GdAgOSe (space group P4/nmm), +4.5% biaxial strain in the (001) plane | mBEEF | largest on-site spin moment: 6.822 Bohr magnetons | strain energy: 33.19 meV/atom | avg. in-plane stress (+ = tension): 5.935 GPa
SrFeBi₂O₆ (space group R3), spins 120° spiral | AM05 | largest on-site spin moment: 3.524 Bohr magnetons | energy difference E − E(ferromagnetic start): 5.390 meV per Fe atom
LiMgFeO₃ (space group Imm2), +1.5% uniaxial strain along [001] | LDA+U | largest on-site spin moment: 4.114 Bohr magnetons
CsRbCdNiF₆ (space group F4̄3m), spins ferromagnetic | AM05 | largest on-site spin moment: 1.652 Bohr magnetons